r2SCAN+rVV10 run on ordered GeS0.5Te0.5 [Pmc21], sheet, thickness of 2 layers (remark: doubtful) finished: average electron effective mass = 0.54 m_e
DFT-PBEsol run on YWN3 [C2/m] (remark: doubtful: the gap is so narrow that the bands may be inverted) finished: average electron effective mass = 0.36 m_e
hybrid DFT (HSE06) run on KNa2YCl6 [R3] finished: average electron effective mass = 0.45 m_e
DFT (LDA) run on TlInCl6 [C2] finished: average electron effective mass = 0.70 m_e
optB86b-vdW run on Li3BrI2 [Imm2] finished: average electron effective mass = 0.37 m_e
DFT (LDA) run on CaZrAsPO8 [Cm] finished: average electron effective mass = 1.12 m_e
vdW-DF run on SrBi2O6 [P-31m] finished: average electron effective mass = 0.37 m_e
rev-vdW-DF2 run on HfZrMo4O16 [C2/m] finished: average electron effective mass = 1.03 m_e